one-shot HSE06 on r2SCAN+rVV10 orbitals and geometries predicts that an isolated slab with 16 metal-atom layers built from bulk P21/c HfO$_2$ in the (011) orientation (nothing adsorbed on either face) (remark: this method missed its lab check; the k-mesh can miss a band edge) has an ionisation potential from the bulk valence band maximum averaged over the two faces of 7.09 eV.
PBEsol + non-self-consistent spin-orbit coupling on rescaled r2SCAN geometries predicts that a free-standing 1.8 nm thick (112) film of TaAs (I41md) (16 atomic layers, unlike faces with the top one Ta-terminated, 300 K, current along [11-1]) (remark: not checked against measurements; functionals differ widely on its moments; run without spin, though it may be magnetic) has a ballistic conductance per unit width G/W of 3.41 G₀/nm, a Sharvin conductance per unit area of 0.148 ×10¹⁵ S/m², a ballistic conductance per unit area normalised by its bulk value of 6.37 and a conductivity relative to bulk at the same constant relaxation time of 3.69.
hybrid DFT (HSE06) gives oxygen vacancy with incorporated hydrogen near the interface between amorphous HfO$_2$ and the amorphous In$_3$GaZn$_2$O$_8$ beneath it (in the amorphous HfO$_2$, 0.0 Å away from interface 2) (remark: one site in one model; shallow levels aren't counted; the passivant doesn't stay bonded at the defect; includes a wider rearrangement of the stack) an equilibrium charge state over the entire bandgap of amorphous In$_3$GaZn$_2$O$_8$ of 3 e.
LAK on r2SCAN geometries predicts that a Ga atom (bonded to 4 O; 3.73 Å from the defect) at an O vacancy holding one H (charge -1; as H on metal; the missing O was bonded to 2 In and 2 Zn; nearest metals In at 1.5 Å, In at 2.1 Å, Zn at 2.5 Å, Zn at 2.6 Å and Ga at 3.9 Å) in amorphous InGaZnO4 of low density (5.24 g/cm³) (remark: such values missed their lab check; a learned potential made the glass; metals trap two of the electrons, and in HSE06 such forms are almost never as stable as charge +1) has a C_Q (e²qQ/h) of ⁷¹Ga of 14.1 MHz.
hybrid DFT (HSE06) gives substitutional Sn on the Ga site paired with a missing N atom in wurtzite gallium(III) nitride (P6$_3$mc, #186) (N↑ − N↓ equivalent to 0 μB at q = +2 and 1 μB at q = +1) (remark: from an extrapolated curve; such barriers missed their lab check, and real ones can be far lower) a ΔE$_b$ for electron capture, q = +2 (classical, from potential energy curves along the configuration coordinate) of 0.00 eV, a nonradiative electron capture barrier in the Marcus approximation, charge state +2 before capture of 0.00 eV and a hole capture barrier from Marcus theory (initial charge state +1) of 1.14 eV.
r2SCAN with semicore states predicts that a Ga atom (bonded to 5 O at 1.90 to 2.01 Å) (the lower in coupling of 2 such) in non-crystalline Ga$_2$O$_3$ (quenched structure 4, no defects) (remark: such values missed their lab check; a learned potential made the glass) has a C_Q (e²qQ/h) of ⁷¹Ga of 11.7 MHz.
TASK gives an O vacancy with added N near the interface of amorphous Al2O3 on amorphous InGaZn4O7 (0.1 Å into the amorphous Al2O3 from interface 1) (remark: one site in one model; one charge is only metastable; the glass itself may hold the carrier; includes a wider rearrangement of the stack; the same calculation in HSE06 missed its lab check) a defect level (+3/+2) above E$_V$ of a-InGaZn$_4$O$_7$ of -0.18 eV.
rev-vdW-DF2//r2SCAN+rVV10 gives Ru(0001) slab, initially bare, with Br surface coverage of 4.0 atoms per square nanometre (0.76 nm^2 surface supercell) (remark: r2SCAN+rVV10 missed its lab check on level shifts) a vacuum level relative to the Fermi level of 4.75 eV and a Δφ vs. the unmodified surface of -0.48 eV.
RPBE//r2SCAN+rVV10 predicts that the reaction Cl* + H* → HCl(g) (recombinative desorption) at the two atoms of one dimer (Si-Cl and Si-H) on otherwise clean Si(001)-2×1, with one P atom just under the site (2.36 nm² cell) (remark: r2SCAN+rVV10 missed its lab check on barriers; no saddle was found) has an activation barrier of 2.31 eV.
hybrid DFT (HSE06) gives substitutional F on the O site paired with substitutional Sn on the Si site in low quartz (silicon dioxide) (charge 0, spin 1/2, about C1 symmetry, nucleus: Si with 4 O at 1.59 to 1.62 Å, 3.31 Å from the atom with the most spin) (remark: the isotropic part lacks core polarization) an eigenvalue of A(²⁹Si) closest to zero of -4.97 MHz, a middle principal silicon-29 HFC value by magnitude of -5.38 MHz and a ²⁹Si HF tensor principal value A$_{ii}$ (largest in magnitude) of -9.30 MHz.
r2SCAN ΔSCF on r2SCAN+rVV10 geometries predicts that a Cl atom (bonded to Si) of intact adsorbed SiHCl3 on (2×2)-O_fcc/Ir(111) at θ_O = 0.25 (at a coverage of 0.98/nm²) (remark: its lab check passed, but had no case like this; partly dissociated, with a bond stretched by over 18%; at best metastable, as a reacted form is lower) has a Cl 2p3/2 core-level binding energy relative to E$_F$ (calibrated against one experimental peak) of 197.82 eV.
transition-state theory on r2SCAN+rVV10 gives one triplet O2 molecule in amorphous SiBCN (hydrogen content 8 at.%, cell composition Si$_{28}$B$_{24}$N$_{54}$C$_8$H$_{10}$) (at the bottleneck window of one cell, a ring made up of 7 Si, 4 B and 11 N, centered 1.86 Å from the nearest atom of the guest-free glass, shortest contact r(O···H) = 2.14 Å) (remark: not checked against measurements; the glass is a bond-switching model; the search can miss sites where the gas takes an electron or reacts; for the intact gas, which may also react with the glass; uncertain by an order of magnitude or more; a real film may be far more permeable) a log₁₀[P/(mol m⁻¹ s⁻¹ Pa⁻¹)] (that cell, dilute gas, 200 °C) of -23.6 and a log₁₀[P/(mol m⁻¹ s⁻¹ Pa⁻¹)] (that cell, dilute gas, 400 °C) of -21.1.
one-shot HSE06 on r2SCAN+rVV10 orbitals and geometries predicts that an isolated slab with 6 metal-atom layers built from bulk P21/c Hf$_{0.5}$Zr$_{0.5}$O$_2$ in the (-111) orientation (Hf and Zr in alternate planes, bare, doped with 2 La for Hf and 1 O vacancy per 44 Å² cell, dopants in the middle layers) (remark: not checked against measurements; the k-mesh can miss a band edge) has an ionization energy (IE) on the side with the higher vacuum energy of 7.58 eV, an IE (lower-E$_{vac}$ face) of 7.25 eV, a χ (face with higher E$_{vac}$) of 3.20 eV, an E$_{EA}$ on the low-vacuum-level side of the slab of 2.87 eV and a calculated band gap (counting any surface states) of 4.38 eV.
DFT (r2SCAN) predicts that Te-substituted 4H-SiC (P63mc, 2.78% of C atoms replaced, dopant density 1.3×10²¹ cm⁻³) (periodic array of neutral dopants, site beside 4 Si (hexagonal), at the undoped r2SCAN lattice, lowest competing form, moved to the site beside 4 Si (quasi-cubic), site symmetry m) (remark: not checked against measurements) has an energy relative to the preferred form with site symmetry m of 0.21 eV, an average Te nearest-neighbor distance of 2.376 Å, a distance from Te to its closest neighboring atom of 2.338 Å, a max. Te NN distance of 2.476 Å and a displacement of the Te atom from its ideal lattice site of 0.14 Å.
PBEsol (partly with r2SCAN force constants) + T-matrix and Boltzmann transport predicts that Na on Si's site in 4H-SiC (P63mc) (4H polytype, quasi-cubic (k) Si site, neutral, 3 unpaired electrons, averaged over directions) (remark: the same calculation in r2SCAN missed its lab check; leaves out scattering by the defect's spin or reorientation; the change in the bonds probably reaches beyond the atoms calculated; from a small supercell, whose images affect the defect strongly) has a defect concentration for a 10% reduction in lattice thermal conductivity at 300 K of 2.3e+18 per cm³ and a defect concentration for a 50% reduction in lattice thermal conductivity at 300 K of 5e+19 per cm³.
rev-vdW-DF2 on r2SCAN+rVV10 geometries gives one Ir atom adsorbed on freestanding graphene with an SW defect (remark: the same calculation in r2SCAN+rVV10 missed its lab check; the atom heals the defect; the highest hop lies on one face, not in the crossing) a transition-state energy relative to the isolated atom, for passage through the sheet of -0.75 eV and a transition-state energy for passing through the sheet, relative to an adatom on the pristine sheet of 0.76 eV.
r2SCAN+rVV10 gives the polar Pca2₁ phase of Hf$_{0.5}$Zr$_{0.5}$O$_2$ with 18.8 cat.% Fe and compensating vacancies on 4.69% of O sites (fully relaxed, single Hf$_{13}$Zr$_{13}$Fe$_6$O$_{61}$ SQS) an effective coordination number (ECN) of Fe of 5.1, an average bond distance of Fe to its bonded neighbors of 2.009 Å, an effective coordination number (ECN) of Hf of 6.5, an average bond distance of Hf to its bonded neighbors of 2.120 Å, an effective coordination number (ECN) of Zr of 6.6 and an average bond distance of Zr to its bonded neighbors of 2.136 Å.
r2SCAN + T-matrix and Boltzmann transport gives substitutional In on the B site in zinc blende boron phosphide (F-43m, #216) (charge-neutral) (remark: this method missed its lab check) a lattice thermal conductivity κ$_L$ (300 K, 1e17 defects/cm³) of 465 W/mK, a lattice component of the thermal conductivity at 300 K with 1 × 10¹⁸ defects per cm³ of 429 W/mK, a phonon thermal conductivity at 300 K and a defect density of 1 × 10¹⁹ cm⁻³ of 316 W/mK and a lattice thermal conductivity at 300 K for a defect concentration of 1 × 10²⁰ cm⁻³ of 135 W/mK.
ωB97M-V//ωB97X-D3(BJ) gives the gas-phase dissociative ionization e⁻ + Si(OH)3(OMe) → Si(OH)2(OMe)⁺ + OH + 2 e⁻ (remark: not checked against measurements) a reaction threshold energy from thermochemistry at 0 K of 12.27 eV.
DFT (r2SCAN) predicts that the polar Pca2₁ phase of ZrO$_2$ with 9.38 cat.% Ni and compensating vacancies on 4.69% of O sites (zero stress, single Zr$_{29}$Ni$_3$O$_{61}$ SQS, single domain, axis 1 ∥ long axis, axis 3 ∥ P (fluorite reference)) (remark: not checked against measurements) has an elastic tensor component C$_{11}$ of 279 GPa, an elastic tensor component C$_{22}$ of 350 GPa, an elastic tensor component C$_{33}$ of 344 GPa, an elastic tensor component C$_{23}$ of 117 GPa, an elastic tensor component C$_{13}$ of 81 GPa and an elastic tensor component C$_{12}$ of 112 GPa.
r2SCAN-D4//ωB97X-D3(BJ) gives the gas-phase oxidative addition CoCp(CO) + CH3CH2I → Co(C2H5)CpI(CO) (remark: the same calculation in ωB97M-V missed its lab check on transition metals' reaction enthalpies) an enthalpy of reaction at 298 K of -123.9 kJ mol⁻¹.
hybrid DFT (HSE06) gives oxygen vacancy in amorphous indium–gallium–zinc oxide (In:Ga:Zn atomic ratio 2:1:2) (realization no. 3 of the 161-atom cell) (remark: a learned potential made the glass; not checked against measurements; the RPA puts such levels lower in energy) a trap depth below E$_C$ of the (+2/0) level, with the energetically preferred site taken for each charge of -0.21 eV.
RPBE//rev-vdW-DF2 predicts that the dissociation of adsorbed CH$_3$CHC(CH)CHCHCH into adsorbed CHCHCHCCH and CH$_3$CH on the Si-terminated CoSi$_2$(111) surface (remark: not checked against measurements) has a reaction energy relative to isolated adsorbed species, without coadsorbate interactions of -0.10 eV.
scalar-relativistic r2SCAN predicts that the isolated neutral Mn–Rh diatomic system (lowest electronic state found, relative to the separated-atom limit) (remark: not checked against measurements) has an interatomic potential at 0.6 Å of 996.9 eV, an interatomic potential at 0.7 Å of 539.6 eV, an interatomic potential at 0.8 Å of 304.1 eV, an interatomic potential at 0.9 Å of 178.0 eV, an interatomic potential at 1 Å of 106.4 eV and an interatomic potential at 1.1 Å of 63.40 eV.